Computed values

An O atom (bonded to 2 In and 1 Zn; 2.78 Å from the defect) at an O vacancy holding one H (charge +1; as H on metal; the missing O was bonded to 1 In, 1 Ga and 2 Zn; nearest metals Ga at 1.9 Å, Zn at 2.0 Å, In at 2.5 Å, Zn at 2.6 Å and Zn at 3.3 Å) in amorphous oxide with a metal composition of In:Ga:Zn = 1:1:4 was studied in DFT-r2SCAN (remark: such values missed their lab check; a learned potential made the glass), where its quadrupole coupling C_Q of ¹⁷O equals 5.20 MHz and its field-gradient asymmetry η equals 0.57.
Within HSE06 on r2SCAN geometries, an O atom (bonded to 3 Ga; 3.54 Å from the defect) at an O vacancy (charge +2; the missing O was bonded to 3 Ga; nearest metals Ga at 2.0 Å, Ga at 2.1 Å, Ga at 2.7 Å, Ga at 3.0 Å and Ga at 3.0 Å) in amorphous Ga2O3 (remark: such values missed their lab check; a learned potential made the glass) is found to have a quadrupole coupling C_Q of ¹⁷O of 6.14 MHz.
Within HSE06 on r2SCAN geometries, an O atom (bonded to 4 Ga; to 3 Ga without the defect; 3.43 Å from the defect) at an O vacancy (charge +2; the missing O was bonded to 2 Ga and 1 Zn; nearest metals Zn at 2.2 Å, Ga at 2.3 Å, Ga at 2.6 Å, Zn at 3.3 Å and Zn at 3.5 Å) in amorphous oxide with a metal composition of In:Ga:Zn = 1:2:1 (remark: such values missed their lab check; a learned potential made the glass) is found to have a quadrupole coupling C_Q of ¹⁷O of 4.08 MHz.
An O atom (bonded to 2 In and 1 Ga; 3.05 Å from the defect) at interstitial H (charge -1; as a hydroxyl; nearest metals Ga at 2.6 Å, Ga at 2.7 Å, Zn at 2.8 Å, In at 2.9 Å and In at 3.0 Å) in amorphous InGaZnO4 of low density (5.53 g/cm³) was studied in DFT-r2SCAN (remark: such values missed their lab check; a learned potential made the glass; metals trap two of the electrons, and in HSE06 such forms are almost never as stable as charge +1; includes a lasting rearrangement of the glass), where its quadrupole coupling C_Q of ¹⁷O equals 4.85 MHz and its field-gradient asymmetry η equals 0.22.
Within DFT-r2SCAN, an O atom (bonded to 2 In and 1 Ga; 2.44 Å from the defect) at an O vacancy (charge 0; the missing O was bonded to 2 In and 1 Ga; nearest metals In at 1.8 Å, In at 2.3 Å, Ga at 2.6 Å, Ga at 3.0 Å and Ga at 3.3 Å) in amorphous oxide with a metal composition of In:Ga:Zn = 3:2:1 (remark: such values missed their lab check; a learned potential made the glass; it may ionize in a larger cell) is found to have a quadrupole coupling C_Q of ¹⁷O of 5.15 MHz and a field-gradient asymmetry η of 0.48.
Within DFT-r2SCAN, an O atom (bonded to 3 In at 1.99 to 2.11 Å) in amorphous oxide with a metal composition of In:Ga:Zn = 5:1:3 (defect-free, melt-quenched sample 4) (remark: such values missed their lab check; a learned potential made the glass) is found to have a quadrupole coupling C_Q of ¹⁷O of -4.00 MHz and a field-gradient asymmetry η of 0.74.
Within HSE06 on r2SCAN geometries, an O atom (bonded to 2 In and 2 Ga; 3.41 Å from the defect) at an O vacancy (charge 0; the missing O was bonded to 1 In and 2 Ga; nearest metals Ga at 1.6 Å, Ga at 1.8 Å, In at 2.2 Å, Ga at 3.2 Å and Ga at 3.5 Å) in a-InGaO (In:Ga = 1:2) (remark: such values missed their lab check; a learned potential made the glass) is found to have a quadrupole coupling C_Q of ¹⁷O of 1.02 MHz.
An O atom (bonded to 2 In and 1 Zn at 1.96 to 2.34 Å) in amorphous oxide with a metal composition of In:Ga:Zn = 3:1:2 (defect-free, melt-quenched sample 3) was studied in HSE06 on r2SCAN geometries (remark: such values missed their lab check; a learned potential made the glass; the sign means little, as η is near 1), where its quadrupole coupling C_Q of ¹⁷O equals -5.02 MHz.
Within LAK on r2SCAN geometries, an O atom (bonded to 2 In and 2 Zn; 3.00 Å from the defect) at interstitial H (charge -1; as H on metal; nearest metals Zn at 1.7 Å, In at 1.9 Å, Zn at 2.5 Å, Zn at 3.2 Å and In at 3.3 Å) in a-InZnO (In:Zn = 1:1) (remark: such values missed their lab check; a learned potential made the glass; usually not the lowest form at this charge) is found to have a quadrupole coupling C_Q of ¹⁷O of 2.68 MHz.
An O atom (bonded to 3 In and 1 Zn; 3.97 Å from the defect) at an O vacancy holding one H (charge -1; as H on metal; the missing O was bonded to 2 In and 2 Zn; nearest metals Zn at 1.8 Å, In at 2.0 Å, In at 2.3 Å, Zn at 2.4 Å and Zn at 3.3 Å) in a-InZnO (In:Zn = 1:3) was studied in LAK on r2SCAN geometries (remark: such values missed their lab check; a learned potential made the glass; it may ionize in a larger cell; metals trap two of the electrons, and in HSE06 such forms are almost never as stable as charge +1), where its quadrupole coupling C_Q of ¹⁷O equals 1.74 MHz.
Within LAK on r2SCAN geometries, an O atom (bonded to 1 In, 2 Ga and 1 Zn; 3.41 Å from the defect) at an O vacancy (charge 0; the missing O was bonded to 2 In and 1 Ga; nearest metals In at 2.0 Å, In at 2.4 Å, Ga at 2.6 Å, Zn at 3.1 Å and In at 3.8 Å) in amorphous oxide with a metal composition of In:Ga:Zn = 1:1:2 (remark: such values missed their lab check; a learned potential made the glass) is found to have a quadrupole coupling C_Q of ¹⁷O of 2.32 MHz.
An O atom (bonded to 2 Ga and 2 Zn at 1.90 to 2.15 Å) in amorphous Ga-Zn oxide (Ga:Zn = 1:5) (defect-free, quenched sample 1) was studied in DFT-r2SCAN (remark: such values missed their lab check; a learned potential made the glass; the sign means little, as η is near 1), where its quadrupole coupling C_Q of ¹⁷O equals -2.75 MHz and its field-gradient asymmetry η equals 0.99.
An O atom (bonded to 1 In, 2 Ga and 1 Zn at 1.90 to 2.17 Å) in amorphous oxide with a metal composition of In:Ga:Zn = 4:1:1 (defect-free, melt-quenched sample 4) was studied in LAK on r2SCAN geometries (remark: such values missed their lab check; a learned potential made the glass), where its quadrupole coupling C_Q of ¹⁷O equals 2.95 MHz.
An O atom (bonded to 4 In at 2.09 to 2.22 Å) in amorphous In₂O₃ (a-In₂O₃) (defect-free, melt-quenched sample 4) was studied in LAK on r2SCAN geometries (remark: such values missed their lab check; a learned potential made the glass), where its quadrupole coupling C_Q of ¹⁷O equals 2.50 MHz.
An O atom (bonded to 1 In and 3 Ga; 2.74 Å from the defect) at interstitial H (charge -1; as a hydroxyl; nearest metals Ga at 2.4 Å, Ga at 2.4 Å, Ga at 2.6 Å, In at 2.9 Å and In at 3.1 Å) in a-InGaO (In:Ga = 1:1) was studied in HSE06 on r2SCAN geometries (remark: such values missed their lab check; a learned potential made the glass; it may ionize in a larger cell; metals trap two of the electrons, and in HSE06 such forms are almost never as stable as charge +1; includes a lasting rearrangement of the glass), where its quadrupole coupling C_Q of ¹⁷O equals -3.47 MHz.
An O atom (bonded to 2 In and 1 Ga; 2.77 Å from the defect) at interstitial H (charge -1; as H on metal; nearest metals Zn at 1.6 Å, In at 2.1 Å, Ga at 2.7 Å, Zn at 2.8 Å and In at 3.2 Å) in amorphous In-Ga-Zn oxide (In:Ga:Zn = 2:1:1) was studied in LAK on r2SCAN geometries (remark: such values missed their lab check; a learned potential made the glass; usually not the lowest form at this charge), where its quadrupole coupling C_Q of ¹⁷O equals 3.90 MHz.
Within LAK on r2SCAN geometries, an O atom (bonded to 1 In, 1 Ga and 1 Zn; 2.84 Å from the defect) at an O vacancy holding two H (charge 0; as two H on metals; the missing O was bonded to 2 Ga and 1 Zn; nearest metals Ga at 1.9 Å, Ga at 2.0 Å, Zn at 2.2 Å, Ga at 3.1 Å and Ga at 3.2 Å) in amorphous oxide with a metal composition of In:Ga:Zn = 1:3:2 (remark: such values missed their lab check; a learned potential made the glass) is found to have a quadrupole coupling C_Q of ¹⁷O of 5.09 MHz.
An O atom (bonded to 3 In and 1 Zn; 3.22 Å from the defect) at interstitial H (charge -1; as H on metal; nearest metals Ga at 1.8 Å, Zn at 1.9 Å, In at 2.0 Å, Ga at 3.3 Å and Zn at 3.7 Å) in amorphous oxide with a metal composition of In:Ga:Zn = 2:2:1 was studied in HSE06 on r2SCAN geometries (remark: such values missed their lab check; a learned potential made the glass; usually not the lowest form at this charge), where its quadrupole coupling C_Q of ¹⁷O equals -2.21 MHz.
Within LAK on r2SCAN geometries, an O atom (bonded to 1 In and 2 Zn at 1.97 to 2.05 Å) in amorphous In-Zn oxide (In:Zn = 1:2) (defect-free, quenched sample 2) (remark: such values missed their lab check; a learned potential made the glass; the sign means little, as η is near 1) is found to have a quadrupole coupling C_Q of ¹⁷O of 3.07 MHz.
Within LAK on r2SCAN geometries, an O atom (bonded to 3 In and 1 Zn; 2.21 Å from the defect) at an O vacancy (charge +2; the missing O was bonded to 2 In and 2 Zn; nearest metals In at 2.0 Å, Zn at 2.3 Å, Zn at 2.3 Å, In at 3.0 Å and Zn at 3.4 Å) in amorphous oxide with a metal composition of In:Ga:Zn = 3:1:1 (remark: such values missed their lab check; a learned potential made the glass; includes a lasting rearrangement of the glass) is found to have a quadrupole coupling C_Q of ¹⁷O of -2.19 MHz.